Calculated properties

* ScAuGe in P63mc, Au_Sc×, 36-atom cell: GGA-PBEsol DOS within ~0.4 eV of EF 0.259 states/eV per atom